First-principles data

Within r²SCAN, Si at the Σ9 (114)[1-10] symmetric tilt grain boundary in bcc W (most stable site, one solute atom per 0.85 nm²) is found to have a shortest Si-W distance from the solute of 2.56 Å, a QTAIM charge of the Si solute of -0.64 e and a V_Voronoi of the Si solute of 14.7 Å^3.